Task: estimate the HSE06 ΔSCF on r2SCAN+rVV10 geometries result for a C atom (in C10H28GeO2SbSi2; bonded to 2 H, O and C; one of 2 alike) of the adsorbed product of the step O-Ge(OEt)3* + Sb(SiMe3)3 → O-Ge(OEt)2(Sb(SiMe3)2)* + SiMe3(OEt) (earlier: Ge(OEt)4 binds at O-H and loses OEt as EtOH) on α-cristobalite SiO2(101) with 4.9 single silanols per nm² (coverage 0.61 per nm²) (remark: not checked against measurements; the product may have lower forms; less sure, as electrons probably drifted into a level that the hole pulls down).
Answer: core-level C 1s binding-energy shift (relative to C bonded to 2 H, O and C in gaseous Ge(OEt)4) 0.09 eV